DFT results

RPBE//r²SCAN+rVV10 predicts that rearranged F-containing amorphous Al2O3 after adsorption of 7.2 HF/nm² (1.11 nm² cell) (remark: a rebuilt layer, which a real surface needn't reach; one patch of a glass that a learned potential made) has a ΔE_vac vs. the unmodified surface (referenced to the potential deep in the slab) of -0.71 eV.
HSE06 on r²SCAN geometries gives an O atom (bonded to 2 In and 2 Ga; 2.97 Å from the defect) at interstitial H (charge +1; as a hydroxyl; nearest metals Ga at 2.4 Å, Ga at 2.5 Å, In at 2.6 Å, In at 2.6 Å and In at 2.7 Å) in amorphous oxide of In and Ga in the atomic ratio 1:1 (remark: such values missed their lab check; a learned potential made the glass) a nuclear quadrupole coupling constant C_Q of ¹⁷O of -2.45 MHz.
RPBE//r²SCAN+rVV10 gives the etch step (*Ge)2(*GeH)Ge• + COF2(g) → (*Ge)2(*GeH)GeF + COF(g) (the dangling bond taking F from COF2) on H-Ge(100) surface (2×1, 1 H on each dimer atom) (1.28 nm² cell) (remark: r2SCAN+rVV10 missed its lab check on barriers; semilocal DFT tends to lower or remove radicals' barriers) an Ea (from the adsorbed state) of 1.17 eV, a transition-state energy relative to the separated reactants of 1.35 eV, a reverse barrier height measured from the adsorbed product state of 0.75 eV and a largest forward energy span between any two states of the reaction profile, including desorption of 1.35 eV.
HSE06 predicts that a complex of a zirconium dopant on an yttrium site and interstitial oxygen (Zr_Y–O_i) in cubic Y2O3 (in its lowest form at each charge) (remark: the supercell may bias an open shell's anisotropy; unreliable, as a carrier is only weakly bound; not checked against measurements) has a change in charged-state formation energy at EF = VBM, q = -2, hydrostatic ΔV/V = -1.5% of 65 meV, a change in charged-state formation energy at EF = VBM, q = -2, hydrostatic ΔV/V = +1.5% of -68 meV, a ΔEf at -2% biaxial strain in the (001) plane, lowest-energy defect orientation, q = -2, EF = E_VBM of 53 meV, a ΔEf at +2% biaxial strain in the (001) plane, lowest-energy defect orientation, q = -2, EF = E_VBM of -178 meV, a change in defect formation energy at -1% strain under uniaxial stress along [110] for charge state -2, most favorable orientation, Fermi level at the VBM of -23 meV and a change in defect formation energy at +1% strain under uniaxial stress along [110] for charge state -2, most favorable orientation, Fermi level at the VBM of -59 meV.
r²SCAN + T-matrix and Boltzmann transport predicts that a Cu-for-B substitution in zinc-blende boron nitride (q = -1, 1 unpaired spin, defect density 1e20 cm⁻³, without phonon-carrier scattering) (remark: this method missed its lab check on dopants that give free carriers; the defect's scattering is probably a little low; leaves out scattering by the defect's spin or reorientation; rough, as its electronic state depends on the k-points; the force constants are rough) has an average defect scattering rate of 3 THz phonons from the force-constant difference alone of 0.42 ns⁻¹, an average defect scattering rate of 4 THz phonons from the force-constant difference alone of 1.5 ns⁻¹, an average defect scattering rate of 6 THz phonons from the force-constant difference alone of 10 ns⁻¹, an average defect scattering rate of 8 THz phonons from the force-constant difference alone of 69 ns⁻¹, an average defect scattering rate of 12 THz phonons from the force-constant difference alone of 240 ns⁻¹ and an average defect scattering rate of 16 THz phonons from the force-constant difference alone of 140 ns⁻¹.
rev-vdW-DF2 predicts that an adlayer of atomic H on Al-terminated Ni2Al3(10-11) (1.21 nm² cell) (remark: the surface itself rearranges; at best metastable in rev-vdW-DF2) has a work function at an adsorbate density of 24.0 nm⁻² of 4.93 eV and an adsorbate Bader charge, averaged over the adlayer, at 24.0 adsorbates/nm² of -0.73 e.
PBEsol predicts that the band of the Hf-O stretch of OH bonded to Hf (mixed with the motion of the slab's own bonds; one mode per cell) at the reacting site before the step O-H* + Ru(EtCp)(dmpd) → O-Ru(EtCp)* + Hdmpd (dmpd = 2,4-dimethylpentadienyl) on hydroxylated monoclinic HfO2(-111) with terminal and bridging OH densities of 2.3 and 2.3 nm⁻² respectively (1.3 nm² cell) has a mean internuclear distance r of the bonds taking part in the stretch of 2.049 Å.
r²SCAN+rVV10 predicts that the etch step (*O)2SiCl2 + HF(g) → (*O)SiCl2F + *OH (HF breaking the Si-O back bond; once the site has reacted with 1 HCl) on α-cristobalite SiO2(101) with a surface chlorine density of 4.9 nm⁻² (1.63 nm² cell) (remark: charges from the smooth valence density) has a total Bader charge of the gas-derived atoms at the transition state of -0.10 e and a total Bader charge of the gas-derived atoms in the adsorbed product state of -0.16 e.
r²SCAN+rVV10 gives the band of the bend of CH bonded to two C and Ru (the 6th highest in wavenumber of 6 such; 3 modes per cell) at the reacting site after the step RuCp2 → Ru(C5H5)* + C5H5* on clean Ir(111) surface (1.0 nm² cell) (remark: not checked against measurements; the product may have lower forms) a surface-normal component of the infrared intensity per cell of 27 km/mol.
r²SCAN+rVV10 gives HfO2, tetragonal, S.G. P42/nmc, cation sites 9.38% Al and 9.38% V (stress-free, one quasi-random Hf26Al3V3O64 cell) (remark: the tetragonal cell is distorted, and is tetragonal only on average) a mean net Bader charge of Al of 2.59 e, a mean net Bader charge of Hf of 2.73 e, a mean net Bader charge of V of 2.36 e and a mean net Bader charge of O of -1.34 e.
HSE06 predicts that a chlorine dopant on a tellurium site (Cl_Te) in ordered Mg0.75Cd0.25Te [P-43m] (an ordered alloy, with the pure elements as reservoirs) (remark: not checked against measurements) has a formation energy (EF = Eg/2) of -0.65 eV, an equilibrium charge state for a mid-gap Fermi level of 1 e, a defect formation energy at the valence band maximum (q = +1) of -2.02 eV and a defect formation energy at the valence band maximum (q = -1) of 2.68 eV.
RPBE gives S diffusion along the Σ7 (21-30)[0001] symmetric tilt grain boundary in hcp Ru (remark: the same calculation in r2SCAN missed its lab check; may depend on the cell's width) a S interstitial/interstitialcy migration energy, [4-510] direction of 2.98 eV.